Computed values

At the r2SCAN+rVV10 level, a surface N atom (bonded to 3 Ti, and to Zr of the adsorbate; level with the adsorbate-free surface's top heavy atom) beside the adsorbed product of the step N-H* + Zr(NMe2)4 → N-Zr(NMe2)3* + HNMe2 on TiN(111), with a full layer of NH in the places of the next N (coverage 1.08 per nm²) (remark: an idealized termination; the product may have lower forms) shows a shortest N–Ti bond length of 1.95 Å, a distance from N to its farthest bonded Ti neighbor of 2.01 Å and a N–Zr bond length to the adsorbate of 2.21 Å.